First-principles data

Within r2SCAN+rVV10//rev-vdW-DF2, an overlayer of CH3O on Si-terminated C49-TiSi2(021) (a < c < b setting) (periodic surface cell of 1.36 square nanometres) (remark: not checked against measurements; the surface itself rearranges; may be far too high, as forms that rebuild the surface were set aside) is found to have an average formation energy ΔE_form per adsorbed species at 12.5 adsorbates/nm², with gaseous CH4, H2O and H2 as references of 0.51 eV.
tetragonal CuHf4P [No. 124] (r2SCAN-optimized geometry) was studied in HSE06, where its ρλ along the a axis at constant λ equals 20.4 ×10⁻¹⁶ Ω m², its ρλ along the c axis at constant λ equals 13.8 ×10⁻¹⁶ Ω m² and its ratio λ/⟨σ⟩ of mean free path to direction-averaged conductivity (constant λ) equals 17.6 ×10⁻¹⁶ Ω m².
gaseous NH2CH2CH2NH2 (10 Pa in 100 Pa N2) was studied in unimolecular rate theory on r2SCAN-D4//PBE0-D3(BJ) (remark: the same calculation in ωB97M-V missed its lab check on main-group rates), where its log10 of an upper bound on the total one-step unimolecular decomposition rate in s⁻¹ at 100 °C equals -19.7, its log10 of an upper bound on the total one-step unimolecular decomposition rate in s⁻¹ at 200 °C equals -11.5, its log10 of an upper bound on the total one-step unimolecular decomposition rate in s⁻¹ at 300 °C equals -6.4, its log10 of an upper bound on the total one-step unimolecular decomposition rate in s⁻¹ at 400 °C equals -2.9 and its temperature for an upper-limit total one-step unimolecular decomposition rate of 0.01 s⁻¹ equals 435 °C.
the gas-phase reaction Al(iPr)Cl2 → AlHCl2 + propene was studied in r2SCAN-D4//PBE0-D3(BJ) (remark: not checked against measurements), where its reaction enthalpy change, ΔH_rxn (298 K) equals 113.0 kJ mol⁻¹.
the aqueous cleavage of the Si-C bond of Si(OH)3-CH2Cl (a cluster model of a low-k film, as made or after a plasma) by F⁻ (associative pathway, 3 additional explicit waters, etchant concentration 1 mol/L) was studied in ωB97M-V/SMD//B3LYP-D4 (remark: this method missed its lab check; the change with temperature is unreliable), where its ΔG‡(80 °C, largest rise from reactants or any earlier minimum) equals 135.9 kJ mol⁻¹ and its decadic logarithm of the Eyring–Polanyi rate per bond in s⁻¹ at 80 °C with etchant at 1 mol dm⁻³ equals -7.2.
Within rev-vdW-DF2, SiBr2CH3 adsorbed on W(110) (remark: some starts fell apart, so it may be short-lived) is found to have a shortest Si-W distance (adsorbate Si, surface W) of 2.45 angstrom, a shortest Br-W distance (adsorbate Br, surface W) of 2.73 angstrom, an intra-adsorbate C–H bond length of 1.10 angstrom, an intra-adsorbate C–Si bond length of 1.88 angstrom and an intra-adsorbate Si–Br bond length of 2.44 angstrom.
Within harmonic transition-state theory on optB88-vdW//rev-vdW-DF2, the reaction NO* → N* + O* on Ru/Si-terminated CsCl-type RuSi(110) (remark: the same calculation in rev-vdW-DF2 missed its lab check on barriers) is found to have a log10 of the forward rate coefficient in s⁻¹ at 200 °C of 6.3, a log10 of the forward rate coefficient in s⁻¹ at 300 °C of 7.3, a log10 of the forward rate coefficient in s⁻¹ at 400 °C of 8.0 and a log10 of the reverse reaction rate per site in s⁻¹ at unit coverages and 300 °C of -7.2.
Within CCSD(T)//PBE0-D3(BJ), the gas-phase reaction GeCp2 + H2O → GeCp(OH) + CpH (remark: not checked against measurements; the barrier from the reactants' complex may be much higher) is found to have a Δ‡H (one step, 298 K, from separated reactants) of 59.4 kJ mol⁻¹.
The reaction Ni* + 2 Cl* + Hhfac(g) → Ni vacancy + NiCl(hfac)(g) + HCl(g) at a top Ni atom (originally bonded to 5 Cl) on NiCl2(10-14) slab (in-plane supercell area: 1.44 nm2) was studied in HSE06-D3(BJ)//r2SCAN+rVV10 (remark: r2SCAN+rVV10 missed its lab check on which materials etch), where its ΔE_rxn per atom removed (overall reaction) equals 3.07 eV.
H2O* → OH* + H* on the Si-terminated tetragonal WSi2(112) surface was studied in optB88-vdW//rev-vdW-DF2 (remark: not checked against measurements), where its reaction energy at infinite separation of the adsorbed species equals -1.61 eV.
Within r2SCAN, Al substituting for Sc at the Σ5 (310)[001] symmetric tilt grain boundary in L1_2-Al3Sc (substituting on the most compressed Sc site, one antisite atom per 1.06 nm²) (remark: not checked against measurements) is found to have a solute binding energy relative to a substitutional site in bulk Al3Sc, negative if bound of -0.12 eV.
Within rev-vdW-DF2//PBE0-D3(BJ), the gas-phase reaction SiBr2I2 → SiBrI2 + Br (remark: not checked against measurements) is found to have a molar enthalpy of reaction at 298 K of 331.8 kJ mol⁻¹.
the gas-phase dissociative ionization e⁻ + Al(iPr)Cl2 → AlCl2⁺ + iPr + 2 e⁻ was studied in r2SCAN-D4//ωB97X-D3(BJ) (remark: not checked against measurements), where its Eth (thermochemical, 0 K) equals 10.74 eV.
gaseous ZrCp(NH2)3 (name: triamido(cyclopentadienyl)zirconium) was studied in ωB97X-D3(BJ), where its center-to-ligand d_min(Zr–C) equals 2.492 angstrom, its largest Zr–C separation between centre and ligand equals 2.561 angstrom, its distance from the zirconium centre to a ligand nitrogen atom equals 2.057 angstrom, its narrowest Cp-Zr-N angle equals 109 deg, its Cp-Zr-N angle (max.) equals 125 deg and its smallest N–Zr–N valence angle equals 100 deg.
Within LAK on r2SCAN geometries, an O atom (of a hydroxyl; neighbours Ga at 1.89 Å (which has 4 O), Zn at 2.04 Å (5 O); H at 1.005 Å; 1.0 Å from the defect) at interstitial H (charge +1; as a hydroxyl; nearest metals Zn at 2.3 Å, Ga at 2.4 Å, Zn at 2.9 Å, Zn at 3.0 Å and In at 3.0 Å) in a-InGaZnO (In:Ga:Zn = 2:1:1) (remark: such values missed their lab check; a learned potential made the glass; the structure isn't a minimum in HSE06; the sign means little, as η is near 1) is found to have a ¹⁷O QCC (C_Q) of -4.40 MHz and a quadrupolar asymmetry of 0.80.
wurtzite AlN co-doped with Zn (8.33% of cation sites) and Zr (8.33% of cation sites) (fully relaxed Al40Zn4Zr4N48 supercell, one special quasi-random structure) was studied in LDA, where its static dielectric constant perpendicular to c at fixed strain equals 9.18 and its static k value along c at fixed strain equals 12.23.
the reactant complex of the gas-phase ligand exchange RhCp(CO)2 + AlCl3 → RhCl(CO)2 + AlCpCl2 (spin singlet) was studied in PBE0-D3(BJ)//ωB97X-D3(BJ) (remark: not checked against measurements), where its H_rel (298 K, separated reactants as zero) equals -108.4 kJ mol⁻¹.
An O atom (bonded to 1 In and 3 Zn; 3.39 Å from the defect) at an O vacancy holding one H (charge +1; as H on metal; the missing O was bonded to 2 In, 1 Ga and 1 Zn; nearest metals In at 2.0 Å, Zn at 2.1 Å, Ga at 2.2 Å, In at 2.8 Å and Zn at 3.2 Å) in amorphous InGaZnO4 was studied in LAK on r2SCAN geometries (remark: such values missed their lab check; a learned potential made the glass), where its ¹⁷O QCC (C_Q) equals 3.43 MHz.
Within B2GP-PLYP-D3(BJ)//ωB97X-D3(BJ), the vapor-phase elimination of atomic F from RuO2F to give RuO2 (remark: not checked against measurements) is found to have a bond dissociation energy (BDE) at 0 K of 4.16 eV.
An O atom (in CO; bonded to C) of reacted CO2 (split into O (on Al and Ni) and CO (on Ni)) on bare NiAl(110) (coverage 1.08 per nm²) was studied in RPBE ΔSCF on r2SCAN+rVV10 geometries (remark: its lab check passed, but had no case like this; other products may be lower), where its O 1s BE (vs. EF, one-point calibration to experiment) equals 532.39 eV.
The reaction Ag* + SMe2(g) → Ag(SMe2)* at a top Ag atom (originally bonded to 4 Cl) on AgCl(100) (1.81 nm² cell) was studied in HSE06-D3(BJ)//r2SCAN+rVV10 (remark: not checked against measurements; the whole slab distorted, so it may not be the real surface), where its ΔE_uptake of the ligand equals -0.99 eV.
Al(Me-amd)Cl2 adsorbed on Al-terminated θ-CuAl2(001) (Me-amd: N,N'-dimethylacetamidinate) was studied in rev-vdW-DF2 (remark: this method missed its lab check on binding energies), where its Gibbs adsorption energy within the harmonic approximation at 200 °C and 10 Pa equals -0.19 eV, its Gibbs adsorption energy within the harmonic approximation at 300 °C and 10 Pa equals 0.17 eV and its Gibbs adsorption energy within the harmonic approximation at 400 °C and 10 Pa equals 0.53 eV.
The reaction Si-C + H2 → Si-H + H-C of one molecule with one Si-C bond in hydrogenated amorphous silicon-carbon alloy (a-SiC:H) with 42 at.% H (model composition Si40C44H60) (single typical site, bond length 1.89 Å, first shell of target Si: 4 C, of leaving C: 2 H and 2 Si, angles to the bond at C: 105°, 107°, 115°) was studied in r2SCAN on r2SCAN+rVV10 geometries (remark: the same calculation in r2SCAN+rVV10 missed its lab check on reaction energies; the glass is a bond-switching model), where its ΔE_rxn (vs. free molecule + empty glass, negative = favourable) equals 0.65 eV.
Within RPBE//rev-vdW-DF2, NH2* → NH* + H* on the Al-terminated Al3Ti(110) surface (remark: not checked against measurements) is found to have a reaction energy at infinite separation of the adsorbed species of 0.12 eV.
Within harmonic transition-state theory on rev-vdW-DF2, the reaction Mo(NH2)(Cp)* → Mo(NH2)* + (Cp)* on Mo/N-terminated β-Mo2N(001) (remark: this method missed its lab check on barriers; DFT didn't follow the whole path) is found to have a log10 of the forward rate coefficient in s⁻¹ at 200 °C of -1.9, a log10 of the forward rate coefficient in s⁻¹ at 300 °C of 0.8, a log10 of the forward rate coefficient in s⁻¹ at 400 °C of 2.6 and a log10 of the reverse reaction rate per site in s⁻¹ at unit coverages and 300 °C of 7.7.
N on Si's site in beta-Si3N4 [P63/m] (charge -1) was studied in r2SCAN, where its Bader charge on a single N atom at 0.6 Å from the defect centre equals 0.04 e, its partial charge q from Bader analysis of one N atom 1.4 Å away from the defect center, the lower in signed value of 2 types there equals -1.34 e, its Bader charge of one N atom 1.4 Å from the defect center (higher value of the 2 types at that distance) equals -1.25 e, its Bader charge on a single N atom at 2.0 Å from the defect centre equals -2.07 e, its Bader charge on a single N atom at 2.4 Å from the defect centre equals -2.18 e and its Si Bader charge (mean of 4 atoms, 2.8 Å from defect centre) equals 3.06 e.
Within spin-polarized r2SCAN+rVV10 on geometries relaxed without spin, a short-circuited metal-ferroelectric-metal capacitor of P4mm KNbO3(001) with VO2-terminated SrVO3(001) as the metal (tFE = 17 cation layers, KO-terminated, cubic perovskite SrVO3 strained to the FE lattice, sharp interfaces, single domain) (remark: the same calculation in r2SCAN+rVV10 missed its lab check; sensitive to the k-mesh; sensitive to spin; carriers spilled into the film in r2SCAN+rVV10, so barriers and fields reflect a pinned band edge, not the interface; includes any change in the interface's bonding) is found to have an n-type Schottky barrier for P away from the electrode relative to P toward it of 0.31 eV.
Within one-shot HSE06 on r2SCAN+rVV10 orbitals and geometries, a free-standing (101) film of 6 cation layers cut from polar orthorhombic (Pmn21) HfO2 (indexed on a 3.4 × 5.1 × 3.8 Å cell, with 1 × (F⁻ added on the positive face and O replaced by F on the negative face) per 26 Å² cell) (remark: not checked against measurements; it may have no barrier to the lower form; only metastable; the k-mesh can miss a band edge) is found to have a χ (bulk CBM, P⁺ surface) of 2.20 eV and a bulk-based EA of the negatively polarized surface of 2.17 eV.
An O atom (bonded to 2 In and 2 Zn; 2.88 Å from the defect) at an O vacancy holding one H (charge -1; as H on metal; the missing O was bonded to 3 In; nearest metals In at 2.1 Å, In at 2.1 Å, In at 2.3 Å, In at 3.5 Å and Zn at 3.5 Å) in a-InZnO (In:Zn = 1:5) was studied in r2SCAN (remark: not checked against measurements; a learned potential made the glass; it may ionize in a larger cell; metals trap two of the electrons, and in HSE06 such forms are almost never as stable as charge +1; without the cell's charged background, about 0.2 eV higher per unit of positive charge; with the core hole its sign may differ), where its O 1s binding energy shift in the initial-state approximation, relative to the O mean in the pristine film equals 0.02 eV and its initial-state ΔBE(O 1s) vs. the same atom without the defect equals 0.03 eV.
Within scalar-relativistic MP2, a pair of neutral Si and Ca atoms in vacuum (most stable electronic state found, E = 0 for the dissociated atoms) (remark: not checked against measurements) is found to have a potential energy of interaction with the atoms 1.6 Å apart of 7.478 eV, a potential energy of interaction with the atoms 1.8 Å apart of 3.870 eV, a potential energy of interaction with the atoms 2 Å apart of 2.048 eV, a potential energy of interaction with the atoms 2.2 Å apart of 0.305 eV and a potential energy of interaction with the atoms 2.4 Å apart of -0.730 eV.
(In, Cl) co-doped rutile TiO2 with 1 In replacing Ti and 1 Cl replacing O in 8 formula units (most stable arrangement identified, unstressed, Cm (No. 8), ideal rutile frame with a ≤ b, mechanically clamped monodomain at 0 K) was studied in LDA (remark: the same calculation in r2SCAN+rVV10 missed its lab check; the cell is polar, so this may be a frozen ferroelectric's response; undoped rutile TiO2 comes out much too soft), where its relative permittivity εr in the a direction from the D–E chord between ±1 MV/cm equals 100, its induced dipole moment per unit volume along a at 1 MV/cm (stiffer bias polarity) equals 6.80 μC/cm2, its energy storage density (ESD) at 1 MV/cm in the stiffer of the ±a directions equals 3.06 J/cm³, its induced polarization along the a axis at 1 MV/cm for the softer field polarity equals 10.77 μC/cm2 and its energy storage density at 1 MV/cm along the a axis, in the softer sense equals 3.11 J/cm³.
Within B2GP-PLYP-D3(BJ)//ωB97X-D3(BJ), the polar dissociation of an isolated AlF(NH2)2 molecule to Al(NH2)2⁺ and F⁻ by electron impact (remark: not checked against measurements) is found to have an Eth (thermochemical, 0 K) of 10.10 eV.